According to RPBE//rev-vdW-DF2, CH3CH2I* → C2H5* + I* on acac-precovered Ru(0001) (2.5 acac/nm²) (1.59 nm² cell, acac: acetylacetonate) (remark: any barrier to entering the layer is left out) has an energy of the transition state relative to the gas-phase reactant of 1.32 eV.